First-principles data

When the BiScRuO6(0001) surface (No. 163) (a half layer of Bi termination above 3 O) is calculated with DFT (r2SCAN), the perpendicular relaxation of the outermost bismuth atoms away from the slab's central plane is -0.25 Å.

When the (100) surface of YCoGa5 (P4/mmm) (ending in half a plane of Ga over YCoGa2) is calculated with DFT (r2SCAN), the perpendicular relaxation of the outermost gallium atoms away from the slab's central plane is -0.02 Å.

We ran DFT (r2SCAN) on the (100) surface of Ti2VIr (Ama2) (ending in half a plane of Ti over TiVIr) and found that its perpendicular relaxation of the outermost titanium atoms away from the slab's central plane is 0.03 Å.

When the wurtzite-stannite Cu2ZnSiS4(110) surface (ZnS termination above CuS) is calculated with DFT (r2SCAN), the perpendicular relaxation of the outermost sulfur atoms away from the slab's central plane is 0.11 Å and the perpendicular relaxation of the outermost zinc atoms away from the slab's central plane is -0.61 Å.